First-principles data

At the r2SCAN ΔSCF on r2SCAN+rVV10 geometries level, an F atom (bonded to Mo; F-Mo 1.84 Å; one of 2 alike) of intact adsorbed MoF6 on (001)-oriented monoclinic HfO2 after surface hydroxylation (7.6 × 10¹⁴ OH/cm² in bridging sites) (surface concentration Γ = 0.95 nm⁻²) (remark: not checked against measurements; at best metastable, as a reacted form is lower; less sure, as electrons probably drifted into a level that the hole pulls down) shows a core-level F 1s binding-energy shift (relative to F bonded to Mo in gaseous MoF6) of -2.91 eV and a final-state (screening) part of the F 1s shift (relative to F bonded to Mo in gaseous MoF6) of -1.49 eV.
According to rev-vdW-DF2 with HSE06 band edges, Ru on Ga's site in luzonite Ga3AlAs4 [P-43m] (an ordered alloy, with the pure elements as reservoirs) (remark: not checked against measurements) has a formation energy with Fermi level in mid gap of 2.42 eV and a most stable charge with Fermi level in mid gap of 1 e.
At the r2SCAN level, Rh solute at the Σ9(114)[1-10] STGB in bcc Mo (segregation site: most compressed Mo, boundary area per solute atom = 0.84 nm²) (remark: this method missed its lab check) shows a segregation energy from a substitutional site in bulk Mo (negative if bound) of -1.34 eV.
At the r2SCAN+rVV10 level, rock-salt-structured ZnO with Zn-site Be substitution (1 in 16 f.u.) (stress-free R3m crystal, a ≤ b ≤ c along the pseudocubic cell edges) (remark: this method missed its lab check) shows a soft-mode frequency along a of 269 cm-1, a soft-mode frequency along b of 269 cm-1, a soft-mode frequency along c of 269 cm-1, a soft-mode share of the ionic permittivity along a of 0.23, a soft-mode share of the ionic permittivity along b of 0.23 and a soft-mode share of the ionic permittivity along c of 0.23.
According to HSE06-D3(BJ)//r2SCAN+rVV10, the etch step (*NH)SiF3 + HF(g) → *NH2 + SiF4(g) (HF breaking the last Si-N back bond) on α-cristobalite SiO2(101) slab terminated by 4.9 single Si–OH groups per nm² of surface (1.63 nm² supercell) (remark: the reference surface relaxed to a lower form; the saddle covers only part of the step) has a calculated gap of the thin slab with its surface states (at the transition state) of 7.52 eV.
At the TASK on r2SCAN geometries level, heavily cadmium-doped GaP (F-43m, 1.5×10²¹ dopant atoms/cm³ on 6.25% of the gallium sites) (periodically repeated neutral dopants, lattice constants fixed at the undoped r2SCAN values, no SOC) (remark: the same calculation in HSE06 missed its lab check) shows a calculated change in the band gap on doping (between the host-like band edges) of -0.075 eV.
At the RPBE at r2SCAN's lattice level, fluorine substituting for oxygen next to nitrogen substituting for oxygen (F_O–N_O) in rutile SnO2 (charge 0, C2v symmetry, local vibrational mode: the 2nd highest of 3) (remark: its lab check passed, but had no case like this; may lie within the host's longitudinal optical band) shows a harmonic wavenumber of 779 cm-1.
At the RPBE on r2SCAN geometries level, Y migration by the vacancy mechanism in MoSi2 [I4/mmm] (on Mo's site, paired with a vacancy of Mo, rich limits set by the pure elements or spontaneous vacancies, ignoring other compounds) (remark: the same calculation in r2SCAN missed its lab check; may not be converged with the cell's size; an upper bound; diffusion in real samples may be far faster) shows an activation energy of diffusion with equilibrium vacancies (Mo-rich) of 8.58 eV and an activation energy of diffusion with equilibrium vacancies (Si-rich) of 7.20 eV.
At the rev-vdW-DF2 level, the band of the symmetric N-H stretch of hydrogen-bonded NH2 bonded to Si (one mode per cell) at the reacting site after the step N-H* + HfCl4 → N-HfCl3* + HCl on amorphous Si3N4 with 4.3 NH2 and 4.3 NH per nm² (1.2 nm² cell) (remark: not checked against measurements; one small patch, and a learned potential made the glass; the product may have lower forms) shows an infrared intensity (per cell, field normal to the surface) of 36 km/mol.
According to harmonic transition-state theory on r2SCAN+rVV10//rev-vdW-DF2, the elementary step RhCl(PF3)2* → RhCl(PF3)* + PF3* over Rh(211) in the presence of 7.9 preadsorbed NH species per nm² (1.78 nm² surface supercell) (remark: the same calculation in rev-vdW-DF2 missed its lab check on clean surfaces' barriers; the saddle has no imaginary mode on a rigid slab; the slab's lower magnetic state isn't used; may be too fast, as any rise to the separated fragments isn't counted) has a log10 of the reaction probability per collision from the gas (300 °C, if the layer doesn't block it) of 0.0.
At the HSE06 on r2SCAN geometries level, a Ga atom (bonded to 5 O; to 6 O without the defect; 3.49 Å from the defect) at interstitial H (charge -1; as a hydroxyl; nearest metals In at 2.4 Å, In at 2.6 Å, In at 2.8 Å, In at 2.8 Å and In at 3.5 Å) in amorphous In-Ga-O with In:Ga = 3:1 (remark: such values missed their lab check; a learned potential made the glass; it may ionize in a larger cell; metals trap two of the electrons, and in HSE06 such forms are almost never as stable as charge +1; includes a lasting rearrangement of the glass) shows a quadrupole coupling C_Q of ⁷¹Ga of -22.0 MHz.
At the B3LYP-D4/C-PCM level, the second transition state in the aqueous oxidation of the Si-Ge bond of Si(OH)3-GeH3 (a cluster model of SiGe) by H2O2 with F⁻ (3 further explicit waters, etchant at 1 mol/L, its parts already together, multistep oxidation; at this point: Si-Ge breaks) shows a Si-Ge distance (bond to the leaving group) of 2.977 Å and a magnitude of the imaginary frequency of 109 cm-1.
At the r2SCAN level, calcium substituting for aluminum next to zirconium substituting for aluminum (Ca_Al–Zr_Al) in wurtzite AlN [P63mc] (charge 0, atom: N with 2 Al at 1.85 Å, 1 Zr at 2.00 Å and 1 Ca at 2.23 Å, 2.0 Å from the defect) shows a Bader charge of N (ground state) of -2.06 e and a change in the Bader charge of N (from the perfect crystal) of 0.34 e.
According to r2SCAN, an O atom (bonded to 2 In and 2 Zn; 2.04 Å from the defect) at an O vacancy with one H 4.3 Å away (charge -1; as H on metal; the missing O was bonded to 2 In and 2 Zn; the metals nearest to the vacant site are In at 1.7 Å, Zn at 1.9 Å, Zn at 2.0 Å, Zn at 2.6 Å and Zn at 3.3 Å) in amorphous In-Ga-Zn oxide (In:Ga:Zn = 1:1:2) (remark: not checked against measurements; a learned potential made the glass; it may ionize in a larger cell; metals trap two of the electrons, and in HSE06 such forms are almost never as stable as charge +1; includes a lasting rearrangement of the glass; without the cell's charged background, about 0.2 eV higher per unit of positive charge; with the core hole its sign may differ) has an initial-state O 1s binding-energy shift (relative to its element's mean in the defect-free film) of 0.00 eV and an initial-state O 1s binding-energy shift (relative to the same atom without the defect) of -0.29 eV.
At the rev-vdW-DF2 level, an ordered monolayer of the carboxylic acid C12H25NO2 (R-COOH → RCOO* + H*, R = 11-aminoundecyl, H* on a surface anion) on clean rutile TiO2(110) (remark: this kind of calculation missed its lab check; sensitive to the slab's thickness; at one density or more, not every molecule is bonded to the surface; at one density or more, protons moved, so the layer isn't quite the equation's product) shows a packing density with the lowest energy per molecule (out of 2.61, 3.49 and 5.23) of 2.61 molecules/nm².
At the r2SCAN level, an In atom (bonded to 5 O; 2.88 Å from the defect) at interstitial H (charge -1; as H on metal; nearest metals Ga at 1.5 Å, Ga at 2.6 Å, Ga at 2.9 Å, In at 2.9 Å and Ga at 3.0 Å) in amorphous In-Ga-O with In:Ga = 1:1 (remark: such values missed their lab check, which had only other elements; a learned potential made the glass; usually not the lowest form at this charge; includes a lasting rearrangement of the glass) shows a quadrupole coupling C_Q of ¹¹⁵In of 249 MHz and a field-gradient asymmetry η of 0.80.